Calculated properties

Formula & Space group & Theory & Energy relative to competing phases [meV/atom] \\
\hline
monoclinic ordered Na$_{0.5}$Li$_{0.5}$MgN & No. 11 & DFT (r2SCAN) & 74 \\
TlLaSe2 & P-3m1 & hybrid DFT (HSE06) & 49 \\
monoclinic CsNbI$_4$Cl$_2$ & No. 5 & HSEsol & 25 \\
monoclinic ordered Ga$_{0.5}$Al$_{0.5}$Te & No. 8 & r2SCAN+rVV10 & 7 \\